| Compound | Symmetry | System | Theory | Result |
|---|---|---|---|---|
| BaNiBiO6 | P312 | on the lattice of BaPtBiO6 | r2SCAN+rVV10 | DOS within ~0.2 eV of E_F 0.847 states/eV per atom; spin polarisation in the vicinity of the Fermi level -98.11 %; maximum site-projected spin moment 0.141 Bohr magnetons |
| ScTa3Zr2 | P-62m | - | DFT (LDA) | DOS within ~0.2 eV of E_F 1.331 states/eV per atom |
| ZrRu2Sn | Fm-3m | +1% biaxial strain in the (001) plane | DFT-r2SCAN | DOS within ~0.2 eV of E_F 0.082 states/eV per atom; strain energy 4.059 meV/atom; average in-plane stress (tensile positive) 3.872 GPa |
| LiRh2NiC | P4/mmm | on the lattice of MgRh2NiC | DFT-r2SCAN | DOS within ~0.2 eV of E_F 0.545 states/eV per atom; spin polarisation in the vicinity of the Fermi level -57.03 %; maximum site-projected spin moment 0.424 Bohr magnetons |
| CoNiAgIr | Pmm2 | -0.5% uniaxial strain along [010] | DFT (LDA) | DOS within ~0.2 eV of E_F 1.474 states/eV per atom; Fermi velocity averaged over the Fermi surface 1.926 10⁵ m/s; spin polarisation in the vicinity of the Fermi level -38.11 %; maximum site-projected spin moment 1.558 Bohr magnetons |
| Pt2Cu3 | R-3m | +1.2% biaxial strain in the (0001) plane | DFT-PBEsol | DOS within ~0.2 eV of E_F 0.386 states/eV per atom; strain energy 4.416 meV/atom; average in-plane stress (tensile positive) 4.317 GPa |
| TiN | P6_3/mmc | started as NiAs type | SCAN | DOS within ~0.2 eV of E_F 0.370 states/eV per atom; Fermi velocity averaged over the Fermi surface 4.631 10⁵ m/s; energy difference ΔE vs. the rock salt (B1) structure 229.5 meV/atom |
| Ca4CuZn | P4/mmm | on the lattice of Ca4AuZn | SG4 | DOS within ~0.2 eV of E_F 0.959 states/eV per atom |